Simulation summary

Calculations on the band of the scissor of CH2 bonded to C and N (mixed with the antisymmetric deformation of CH3 bonded to C; antisymmetric deformation of CH3 bonded to N; 2 modes per cell) at the reacting site after the step Hf(NEtMe)4 → Hf(NEtMe)3* + NEtMe* on bare buckled-dimer Si(100)-p(2×2) surface (computational cell 1.2 nm² in area) with r2SCAN+rVV10 (remark: not checked against measurements; this method's intensities are noisy on Si and Ge, and weak ones by twofold or more; the product may have lower forms) yield an infrared intensity per cell for polarization perpendicular to the surface of 0.7 km/mol.